DFT results

LuInTa2O8 in P2, no. 3; rSCAN; theoretical Eg 4.18 eV